{"compound": "K2MnInCl6", "space_group": "P-1", "method": "r²SCAN+U+rVV10", "calculated electronic band gap [eV]": 1.58}
{"compound": "HfRh4Zn3", "space_group": "P4/mmm", "method": "DFT-r2SCAN", "occupation n_5d per Hf atom": 3.0, "centroid of the occupied Hf 5d PDOS (EF = 0) [eV]": -3.05, "occupation n_4d per Rh atom": 8.6, "centroid of the occupied Rh 4d PDOS (EF = 0) [eV]": -2.28, "occupation n_3d per Zn atom": 10, "centroid of the occupied Zn 3d PDOS (EF = 0) [eV]": -6.84}
{"compound": "Y3Ga2Al3", "space_group": "Cmcm", "method": "DFT-r2SCAN", "Ga–Al nearest-neighbor distance [Å]": 2.59, "Y–Al nearest-neighbor distance [Å]": 3.06}
{"compound": "FePtAl2", "space_group": "P4/mmm", "method": "DFT-r2SCAN", "Fe magnetic moment [Bohr magnetons]": 2.25, "Al magnetic moment [Bohr magnetons]": -0.05}
{"compound": "CuNiFe4O8", "space_group": "C2/m", "method": "r²SCAN+U", "Fe–O nearest-neighbor distance [Å]": 1.87, "Cu–O nearest-neighbor distance [Å]": 1.97, "Ni–O nearest-neighbor distance [Å]": 2.06}
{"compound": "MgCoCm2O6", "space_group": "P21/c", "method": "r²SCAN+U", "energy offset ΔE to the next same-spin valence band [eV]": 0.00}
{"compound": "Sr2Pd3GaGe4", "space_group": "P-4m2", "method": "DFT-r2SCAN", "Bader volume averaged over Sr sites [Å³]": 18.2, "Bader volume averaged over Pd sites [Å³]": 21.8, "Bader volume averaged over Ga sites [Å³]": 17.9, "Bader volume averaged over Ge sites [Å³]": 20.0}
{"compound": "Ca3Ni2", "space_group": "Cmmm", "method": "DFT-r2SCAN", "Ca 3d contribution to N(EF) in states per eV per Ca atom": 0.38, "Ni 3d contribution to N(EF) in states per eV per Ni atom": 0.54}